rhombohedral Mn₂SeTe in R-3m, No. 166
functional: DFT (PBEsol)
highest spin magnetic moment among all atomic sites: 3.991 μ_B

trigonal Cd₃MnAs₂I₂ in P3m1, No. 156, ε = +2% along [1-100], all other strain components zero
functional: DFT (PBE)
highest spin magnetic moment among all atomic sites: 4.864 μ_B